formula & space group & system & theory & remark & emission FWHM at 300 K for electron capture in charge state 0 [eV] \\
\hline
monoclinic AlICl$_{6}$ & #4 & Se at the Cl position, crystallographic site 2a located at 0.31, 0.71, 0.47 & r2SCAN+rVV10 with HSE06 band edges & further charges may be stable & 0.49 \\
orthorhombic SrSc$_{2}$O$_{4}$ & #62 & Mg at the Sc position, 4c lattice site at (0.07, 0.25, 0.39) in reduced coordinates & r2SCAN with HSE06 band edges & - & 0.70 \\